At the WC level, tetragonal Nb$_{2}$ZrTiO$_{8}$ [No. 139] (remark: doubtful) shows a mean density of states in a window of roughly ±0.4 eV centred on E$_{F}$ of 0.602 states/eV per atom and a spin polarisation in the vicinity of the Fermi level of 20.55 %. According to SevenNet-0 (machine-learned potential), the (0001) face of hexagonal Sc$_{3}$Al [No. 194] (5.0-Å-thick slab) has a surface energy per unit area of 1.32 J/m2. At the SevenNet-l3i5 (machine-learned potential) level, monoclinic TiIrO$_{4}$ [No. 14] (remark: without LO-TO splitting) shows a highest phonon wavenumber at q = 0 (without LO–TO splitting) of 692 1/cm. At the r2SCAN meta-GGA level, neutral interstitial Cu in Cu (cell size N$_{atoms}$ = 27) shows a mean density of states in a window of roughly ±0.4 eV centred on E$_{F}$ of 0.294 states/eV per atom. At the PET-OMat-S (machine-learned potential) level, a neutral Ca vacancy in fluorite CaF$_{2}$ (Ca-rich environment, 24 atoms per supercell) shows a ΔE$_{f}$ of 13.46 eV. At the PET-OMAD-S (machine-learned potential) level, the (010) surface of Ga3Al2AsSb4 [Cm] (4.3 Å film) shows a surface energy per unit area of 0.50 J/m2. According to DFT (PBEsol), the (100) surface of WRuO4 [Cmmm] (6.8 Å film) has a work function of 5.65 eV. According to PBEsol+D3(BJ), a neutral Cu interstitial in LiLu4AlSe8 [F-43m] (28-atom cell, from the pure elements) (remark: doubtful: it includes the strain energy of another functional's geometry) has a ΔE$_{f}$ of 1.18 eV. According to rSCAN, the (11-20) face of trigonal InAlP$_{2}$ [No. 156] (8.0-Å-thick slab) has an ionization energy of 5.88 eV. At the DFT (PBEsol) level, rhombohedral NaBiSSe [No. 160] (remark: doubtful) shows an orientationally averaged effective hole mass (harmonic average) of 0.774 m₀. At the DFT (PBE) level, Au substituting for Ni in Y2PdNiBi2 [R3m] (1 in 4) (remark: doubtful: it includes the strain energy of another functional's geometry) shows an energy of substitution of 0.01 eV. At the SevenNet-0 (machine-learned potential) level, N-site O (next to 2 Hf and 4 Zr) in tetragonal Hf$_{3}$ZrN$_{4}$ [No. 123] (substituted fraction x = 1/16) shows an energy of substitution of -0.94 eV. At the DFT (PBEsol) level, Cs2PtClF5 [I4mm] shows a m$_{e}$* of 1.79 m₀. According to DFT (PBE), a neutral Al vacancy in tetragonal AlGaN$_{2}$ [No. 115] (pure-element reservoirs, 32-atom supercell) (remark: doubtful: it includes the strain energy of another functional's geometry) has a ΔE$_{f}$ of 8.35 eV. According to DFT (PBEsol), the (010) face of orthorhombic InSc$_{2}$N$_{3}$ [No. 71] (4.5-Å-thick slab) has a ⟨d$_{NN}$⟩ of 2.186 Å, a z$_{max}$ − z$_{min}$ of the slab's atomic positions of 2.473 Å and a minimum atomic pair distance r$_{min}$ of 2.142 Å. At the rev-vdW-DF2 level, a neutral N vacancy (next to 4 Hf and 2 Zr) in triclinic HfZrN$_{2}$ [No. 2] (cell size N$_{atoms}$ = 32) shows a mean density of states in a window of roughly ±0.4 eV centred on E$_{F}$ of 0.323 states/eV per atom.